Computed values

Formula; Theory; Remark; Standard deviation over sites beside voids of the energy as two hydroxyls less that as the whole molecule [eV]
one extra H2O molecule (intact or dissociated into two OH groups) in amorphous In-Ga-Zn-O (In:Ga:Zn = 2:1:3); r²SCAN; "a learned potential made the glass; not checked against measurements, and a related check on crystals missed"; 0.49
one extra H2O molecule (intact or dissociated into two OH groups) in amorphous In-Ga-Zn-O (In:Ga:Zn = 1:2:1); HISS; "a learned potential made the glass; not checked against measurements, and a related check on crystals missed"; 0.34
one added water molecule (whole or as two hydroxyls) in amorphous In-Ga-Zn oxide (In:Ga:Zn = 10:1:1); HISS; "a learned potential made the glass; not checked against measurements, and a related check on crystals missed"; 0.46
one added water molecule (whole or as two hydroxyls) in amorphous In-Zn oxide (In:Zn = 1:3); HSE; "a learned potential made the glass; not checked against measurements, and a related check on crystals missed; the sites that gave a value needn't be typical"; 0.24
one added water molecule (whole or as two hydroxyls) in amorphous In-Ga-Zn oxide (In:Ga:Zn = 2:1:1); DD-PBE0; "a learned potential made the glass; not checked against measurements, and a related check on crystals missed"; 0.31